We ran r²SCAN on a Nb3Rh contact on Ge (111) and found that its specific interface energy γ_i is 0.47 J/m^2.
We ran r²SCAN+rVV10 with HSE06 band edges on cubic TiW (110) [bcc (110)] on orthorhombic BaZnF4 (110) (remark: this method failed a lab check: a barrier's change between two metals on one substrate) and found that its n-type Schottky barrier height is 1.83 eV and its p-type Schottky barrier height is 5.34 eV.
We ran r²SCAN on a film of La0.7Ca0.3O1.35 on 4H-SiC (remark: a learned potential made the glass) and found that its density of the dielectric is 5.060 g/cm^3 and its ε_∞ of the gate dielectric is 3.830.
We ran r²SCAN+rVV10 on Pm-3m NbIr3(100) on Cmcm ScGe(010) and found that its work of separation (WoS) is 4.63 J/m^2, its shortest nearest-neighbor distance across the interface is 2.56 Å and its work function of NbIr3 minus that of ScGe is 2.13 eV.
We ran r²SCAN+rVV10 with HSE06 band edges on the zircon-type YVO4 (100)/hexagonal SrCuAs (0001) heterojunction and found that its valence band offset (YVO4 relative to SrCuAs) is -4.30 eV and its conduction band offset (YVO4 relative to SrCuAs) is -0.37 eV.
When the cubic Sc2O3 (100)/monoclinic ScTaO4 (010) heterojunction is calculated with r²SCAN+rVV10 with HSE06 band edges, the valence band offset (Sc2O3 relative to ScTaO4) is 0.16 eV and the conduction band offset (Sc2O3 relative to ScTaO4) is 0.05 eV.
We ran r²SCAN+rVV10 on the tetragonal AgInSe2 (110)/tetragonal AlInAs2 (100) [zincblende (110)] interface and found that its interfacial separation energy per unit area is 1.36 J/m^2, its distance between the closest film and substrate atoms is 2.41 Å and its interface dipole is -0.04 eV.
When Cm InGa3N4(010) [wurtzite (11-20)] on P-3m1 Pd3P2S8(0001) is calculated with r²SCAN+rVV10, the work of separation (WoS) is 0.20 J/m^2, the shortest nearest-neighbor distance across the interface is 2.63 Å and the interface dipole is 0.58 eV.